DFT results

With G0W0 from r²SCAN, we obtain for tetragonal LaIrGa6 [P4/mmm, tetragonal] a lifetime of electrons at 2 eV by G0W0 of 20.4 fs, an inelastic mean free path of electrons at 2 eV by G0W0 of 2.4 nm, an inelastic mean free path of electrons at 5 eV by G0W0 of 1.1 nm, a lifetime of holes at 2 eV by G0W0 of 7.5 fs and an inelastic mean free path of holes at 2 eV by G0W0 of 2.68 nm.
With Boltzmann equation in r²SCAN+rVV10, with Ge's mass set to 28.1, we obtain for triclinic GeAsS [P-1, triclinic] (temperature: 300, mass of: Ge, mass: 28.1) a mean lattice thermal conductivity at 300 K by the Boltzmann equation in r2SCAN, with one element's mass changed of 8.41 W/(m K), a lattice thermal conductivity in its best direction at 300 K by the Boltzmann equation in r2SCAN, with one element's mass changed of 16.41 W/(m K), a lattice thermal conductivity in its worst direction at 300 K by the Boltzmann equation in r2SCAN, with one element's mass changed of 1.86 W/(m K), a ratio of the best direction's lattice thermal conductivity to the worst's at 300 K by the Boltzmann equation in r2SCAN, with one element's mass changed of 8.84, a mean lattice thermal conductivity with one isotope of each element at 300 K by the Boltzmann equation in r2SCAN, with one element's mass changed of 8.52 W/(m K) and a mean width of the phonons, as a share of their frequency, at 300 K by the Boltzmann equation in r2SCAN, with one element's mass changed of 0.93 %.
With r2SCAN, we obtain for YAl7N8 [Cm] a formation energy of -1.5 eV per atom.
With r²SCAN+DMFT at 600 K with a fixed double counting, paramagnetic, with an assumed rate for phonons, we obtain for hexagonal Tc3Co [P6_3/mmc, hexagonal] (remark: with mostly assumed scattering) a resistivity at 600 K by DMFT of 18 μΩ cm and a Seebeck coefficient at 600 K by DMFT of -22.3 μV/K.
With G0W0 from r²SCAN, we obtain for orthorhombic LiSrCu [Pnma, orthorhombic] (start: r²SCAN) a lifetime of electrons at 2 eV by G0W0 of 3.3 fs, an inelastic mean free path of electrons at 2 eV by G0W0 of 1.1 nm, a lifetime of holes at 2 eV by G0W0 of 11.9 fs, an inelastic mean free path of holes at 2 eV by G0W0 of 0.8 nm and an inelastic mean free path of electrons at 5 eV by G0W0 of 0.3 nm.
With r2SCAN, we obtain for K2CdSiO4 [Pca21] a shear modulus of 21 GPa and a Young's modulus of 56 GPa.
Calculations on rhombohedral Ti2CN [R-3m, rhombohedral] with anisotropic Eliashberg theory in r²SCAN yield a superconducting temperature by anisotropic Eliashberg theory in r2SCAN, with any correction for spin-orbit coupling of 2.4 K.
With r2SCAN, we obtain for triclinic Y4NiMnCr2O12 [P-1, triclinic] a formation energy of -3.0 eV per atom.
With r²SCAN+rVV10, we obtain for the (010) surface of Ca7Tl2AlO2 [Cmmm] a surface energy of 0.8 J/m².
Calculations on the (110) surface of WGeAs [C2/m] with r2SCAN yield a surface energy of 1.6 J/m².
With r2SCAN, we obtain for a (411) slab of cubic Lu3Au3Bi4 [I-43d, cubic] (remark: may be polar) a surface energy of 0.8 J/m².
Calculations on tetragonal Ti4Rh3 [I4/mmm, tetragonal] with r²SCAN-L yield a magnetisation of 0.00 T and a size of the spin polarisation at Fermi level of 0.00 %.
With r2SCAN, we obtain for triclinic ScTi9N9 [P-1, triclinic] a density of 5.19 g/cm³, an energy above competing phases of 18 meV/atom, a cohesive energy of 6.60 eV/atom and a states at Fermi level of 0.40 per eV per atom.
Calculations on hexagonal Tl3TaO4 [P6_3, hexagonal] with r²SCANh yield a net magnetic moment of 0.0 μB per atom.
Calculations on trigonal Hf2Zr2O [P-3m1, trigonal] with r2SCAN yield a shear modulus of 53 GPa and a Young's modulus of 140 GPa.
Calculations on trigonal InGeTe3 [P-31m, trigonal] with r2SCAN yield a density of 5.65 g/cm³, an energy above competing phases of -22 meV/atom and a cohesive energy of 2.90 eV/atom.
Calculations on a (113) slab of tetragonal HfIrAl5 [P4/mmm, tetragonal] with r2SCAN yield a surface energy of 1.6 J/m².
Calculations on rhombohedral Ba2HgO3 [R-3m, rhombohedral] with HSE06 yield a highest vibration at Γ, without the longitudinal shift, in HSE06 of 664 cm⁻¹, a scattering efficiency of the strongest Raman line above 50 cm⁻¹ in HSE06 of 301.5 10⁻⁹ per cm and steradian, a scattering efficiency of all the Raman lines above 50 cm⁻¹, longitudinal ones aside, in HSE06 of 598.5 10⁻⁹ per cm and steradian and a share of the strongest Raman line in the spectrum's area, in HSE06 of 50 %.
Calculations on C14 WBe2 [P63/mmc] with Eliashberg theory (on r²SCAN's linear response, with PBEsol's spin-orbit correction) yield a coherence length without defects in r2SCAN, with any correction for spin-orbit coupling of 114 nm, a product of λ and the phonons' mean square energy of 1229.5 meV² and a logarithmic mean energy of the phonons that couple in r2SCAN, with any correction for spin-orbit coupling of 36.7 meV.
Calculations on hexagonal Sc2Co3Si [P6_3/mmc, hexagonal] with r2SCAN yield a largest atomic moment of 1.44 μB, a magnetisation of 0.00 T, a size of the spin polarisation at Fermi level of 0.00 % and a lead of parallel spins over the best other order of -6 meV per magnetic atom.
Calculations on monoclinic Gd2Cl3 [C2/m, monoclinic] (temperature: 300) with Boltzmann equation in PBEsol yield a mean width of the phonons, as a share of their frequency, at 300 K by the Boltzmann equation in PBEsol of 1.43 % and a share of the lattice thermal conductivity that is tunnelling between modes at 300 K by the Boltzmann equation in PBEsol of 2.64 %.
With r2SCAN, we obtain for orthorhombic Ag2ICl2 [Immm, orthorhombic] a volume of 27 Å³ per atom.
Calculations on Ba3SbBO3 [P63/mmc] with DD-r²SCANH with spin-orbit coupling yield a calculated band gap of 2.9 eV.
Calculations on rhombohedral Ca3Al2O6 [R3c, rhombohedral] with HSE06 yield a calculated band gap of 5.6 eV.
Calculations on Nd2Mg [Cmcm] with r²SCAN+rVV10 yield a volume of 31 Å³ per atom.
Calculations on a (010) slab of monoclinic Ag3ZnIn [P2_1/m, monoclinic] with r2SCAN yield a work function of 4.5 eV.
With the Boltzmann equation for a metal (r²SCAN, scaled by Ziman's formula, with PBEsol's spin-orbit correction), we obtain for trigonal Sc2HfN3 [P-3m1, trigonal] a phonon-limited resistivity at 77 K by Ziman's formula of 0.76 μΩ cm.
With HSE06, we obtain for monoclinic TlNbCl6 [C2/c, monoclinic] a calculated band gap of 3.2 eV.
With derived from AMSET without the carriers' screening of phonons (r²SCAN's bands fitted to HSE06's, with spin-orbit coupling), and from the phonons' Boltzmann equation (r²SCAN), we obtain for orthorhombic BaCaSn [Pnma, orthorhombic] a peak figure of merit with holes at 600 K for the lattice scaled from 300 K of 0.413.
With isotropic Eliashberg theory in r²SCAN, we obtain for hexagonal LaMgAg [P-62m, hexagonal] (spin-orbit: if heavy) a superconducting temperature by isotropic Eliashberg theory in r2SCAN, with any correction for spin-orbit coupling of 2.1 K.
With the Boltzmann equation for a metal (on r²SCAN's electron-phonon coupling, with PBEsol's spin-orbit correction), we obtain for Ta2ReB2 [P4/mbm] a mean free path of electrons at 300 K in r2SCAN, with any correction for spin-orbit coupling of 6.8 nm, a phonon-limited resistivity at 300 K of 26.18 μΩ cm, a resistivity at 300 K of a square wire 8 nm wide in r2SCAN, with any correction for spin-orbit coupling of 37.1 μΩ cm, a Drude lifetime of the electrons at 300 K in r2SCAN, with any correction for spin-orbit coupling of 11.7 fs, a ratio of the highest to the lowest resistivity by direction in r2SCAN, with any correction for spin-orbit coupling of 1.36 and a phonon-limited resistivity at 300 K along the best direction in r2SCAN, with any correction for spin-orbit coupling of 21.59 μΩ cm.
Calculations on Sc3S4 [R3m] with r²SCAN, from the optical spectrum yield a plasma energy of the free electrons of 2.58 eV.